{"compound": "adlayer of chd on Ru(0001)", "system": "1.59 nm² cell, chd: 1,3-cyclohexadiene", "method": "RPBE//rev-vdW-DF2", "remark": "not checked against measurements", "average adsorption energy per adsorbate at a coverage of 0.6 nm⁻² (negative if bound) [eV]": -0.75, "average adsorption energy per adsorbate at a coverage of 1.3 nm⁻² (negative if bound) [eV]": -0.60, "average adsorption energy per adsorbate at a coverage of 1.9 nm⁻² (negative if bound) [eV]": -0.49, "average adsorption energy per adsorbate at a coverage of 2.5 nm⁻² (negative if bound) [eV]": -0.34, "average adsorption energy per adsorbate at a coverage of 4.4 nm⁻² (negative if bound) [eV]": 0.81}